crystal & space group & functional & result \\
\hline
VNi5Pt6 & Cmmm & r2SCAN meta-GGA & sizes of spin moments (with spin-orbit coupling, V) 0.69 μB; sizes of spin moments (with spin-orbit coupling, Pt) 0.23 μB; net spin moment (with spin-orbit coupling) 4.34 μB per formula unit \\
Np2ONS & No. 156 & r2SCAN meta-GGA & sizes of spin moments (with spin-orbit coupling, N) 0.17 μB; net spin moment (with spin-orbit coupling) 6.71 μB per formula unit \\